r2SCAN run on MgSnSi2O7 [C2, No. 5] finished: computed min. direct gap = 4.390 eV
rVV10 run on Mg2CdZnO4 [Cm, No. 8] finished: computed min. direct gap = 1.247 eV
rSCAN run on VSSe, sheet, +1% biaxial strain in its plane finished: magnetization M = 0.34 Bohr magnetons per atom
rev-vdW-DF2 run on Mn2AsCl [P4mm, No. 99] (remark: doubtful) finished: electronic density of states near the Fermi level (within about 0.4 eV) = 0.371 states/eV per atom
PW91+U run on W3MoO12 [P4], -3% biaxial strain in the (001) plane, other dimensions held (remark: doubtful) finished: me* = 0.31 m_e
HSE06 run on Cu2HgSiS4 [I-4, No. 82] finished: computed band gap = 1.85 eV
r2SCAN run on Sc3HfCu8 [R3m], on the lattice of Sc3HfIr8 finished: electronic density of states near the Fermi level (within about 0.4 eV) = 0.820 states/eV per atom
PBEsol run on Cd4S2SeTe [P3m1, No. 156] finished: lowest ω_opt(Γ) (< 0 if imaginary) = 21.33 cm^-1